clean NiSi(010) (Pnma setting, b the shortest axis), surface Ni atom (bonded to 4 Si, and to O of the adsorbate; level with the adsorbate-free surface's top heavy atom) beside reacted O3 (split into O (on Si) and 2 × O (on Ni and Si)), coverage = 0.89/nm2 | RPBE ΔSCF on r²SCAN+rVV10 geometries (remark: its lab check passed, but had no case like this; the thin slab distorts; the surface is metastable, as it has a lower form; its calibration, in a metal, may not carry over; other products may be lower) | core-level Ni 2p3/2 binding energy (from the Fermi level, calibrated to one measured line): 852.52 eV
bare NiAl(110), surface Ni atom (bonded to 6 Al and 4 Ni, and to C of the adsorbate; 0.1 Å below the adsorbate-free surface's top heavy atom; one of 2 alike) beside reacted GaEt3 (split into C4H10Ga (on Al and Ni) and C2H5 (on Al and Ni)), coverage 1.08 per nm² | r²SCAN ΔSCF on r²SCAN+rVV10 geometries (remark: its lab check passed, but had no case like this; other products may be lower) | core-level Ni 2p3/2 binding energy (from the Fermi level, calibrated to one measured line): 852.44 eV | core-level Ni 2p3/2 binding-energy shift (relative to the substrate's own line): -0.43 eV | initial-state part of the Ni 2p3/2 shift (relative to the substrate's own line): -0.36 eV | final-state (screening) part of the Ni 2p3/2 shift (relative to the substrate's own line): -0.07 eV